Computed values

Cl occupying the oxygen site in underdense a-InGaZnO4 (ρ = 4.75 g cm⁻³), where the host O had one 2.06 Å bond to Zn and two bonds to In of 2.07 and 2.09 Å | DD-PBE0 (remark: a learned potential made the glass; not checked against measurements; one site in one model; the ion has left its site, so it's more like an interstitial near a neutral vacancy) | charge-state transition level (+/-) under the CBM 0.60 eV
a-SiO2 with 4.1 OH/nm², etch step (*O)2SiF(OH) + HF(g) + HF(g) → (*O)SiF2(OH) + *OH + HF(g) (HF breaking the Si-O back bond, with a second HF as the proton's relay), site with one Si atom initially bonded to one F (1.59 Å) and three O (1.59, 1.61, 1.63 Å), 1.45 nm² surface cell | rev-vdW-DF2//r2SCAN+rVV10 (remark: not checked against measurements; a better way to the gas may need less; one patch of a glass that a learned potential made; one site of one small amorphous model; the reference surface relaxed to a lower form; the surface is metastable, as it has a lower form) | product desorption energy 0.66 eV